Computed values

crystal  symmetry  theory  result
Cs2LiScCl6 (cesium lithium scandium chloride)  P-3m1, #164  r2SCAN meta-GGA  static εr 7.6
Hg3MgS4 (mercury magnesium sulfide)  P-43m, #215  HISS  calculated lowest direct band-gap energy E_dir 1.746 eV
GeSn2  P3m1, #156  SCAN+rVV10  electronic DOS in a window of about ±0.4 eV centered on the Fermi energy 0.144 states/eV per atom
Nb-Ru-In compound NbRu2In  Fm-3m, #225  DFT-LDA  atomic volume 15.5 Å³/atom